Calculated properties

V_O with NH added, near the amorphous Al2O3/amorphous InGa3Zn2O8 interface, 0.7 Å into the a-Al2O3 from interface 1; r²SCAN (remark: one site in one model; the glass itself may hold the carrier; includes a wider rearrangement of the stack; the same calculation in HSE06 missed its lab check); thermodynamic transition level ε(+2/0) relative to the valence band maximum of amorphous InGa3Zn2O8: 0.48 eV
an O vacancy near the interface of amorphous HfO2 on amorphous InGa3Zn2O8, 1.4 Å into the amorphous InGa3Zn2O8 from interface 1, at a site bonded to 2 Ga + 1 Hf; HISS (remark: one site in one model; one charge is only metastable; includes a wider rearrangement of the stack; not converged with the cell's size; a lower structure may be missing; the same calculation in HSE06 missed its lab check); thermodynamic transition level ε(+2/+1) relative to the valence band maximum of amorphous InGa3Zn2O8: 4.90 eV